1. ordered Sn0.75Ge0.25O, two-dimensional (2D) nanosheet: PBEsol (remark: doubtful) electron affinity 3.1 eV
2. indium monoantimonide, (110)-oriented slab, about 9 Å thick: HSE06 electron affinity 3.7 eV